{"formula": "alpha-quartz SiO2", "sg": "P3221", "case": "F on O's site next to Mg on Si's site", "xc": "r2SCAN meta-GGA", "pair binding energy for (F_O-Mg_Si)⁰ from F_O⁺ + Mg_Si⁻ (isolated defects minus complex) [eV]": 3.01, "pair binding energy for (F_O-Mg_Si)⁻ from F_O⁺ + Mg_Si²⁻ (isolated defects minus complex) [eV]": 4.08}
{"formula": "GaN", "case": "nearest-neighbor P_N–Sn_Ga pair", "xc": "HSE06 hybrid DFT", "pair binding energy for EF at the VBM (isolated defects minus complex) [eV]": -0.28, "pair binding energy for EF at midgap (isolated defects minus complex) [eV]": -0.12, "pair binding energy for EF at the CBM (isolated defects minus complex) [eV]": -0.12, "pair binding energy for neutral pair from neutral constituents (isolated defects minus complex) [eV]": -0.12}